Simulation summary

HSE run on CsNa2CuS2 (space group I4/mmm, No. 139) finished: computed band gap = 3.21 eV
r²SCAN+SOC run on Cu3SbSe4 (space group Pmn2_1, No. 31), P atom occupying a Se lattice site (site 1 of 3), 1 in 16 (remark: doubtful: it includes the strain energy of another functional's geometry) finished: substitution energy E_sub = 0.58 eV
r²SCAN+SOC run on LiSr3Ru2O9 (space group P-3), W substituting for Sr (site 1 of 2), 1 in 9 finished: electronic DOS in a window of about ±0.4 eV centered on the Fermi energy = 0.474 states/eV per atom
r²SCAN+D3(BJ)-ATM run on In7GaSe5S3 (space group P3m1, No. 156), Cl atom occupying a S lattice site (site 3 of 3), 1 in 12 (remark: doubtful: the moment doesn't fit the electron count, so bands are partly filled on this k-mesh) finished: total spin moment m_s of the cell = 0.556 μB, max. atomic spin moment m_s = 0.061 μB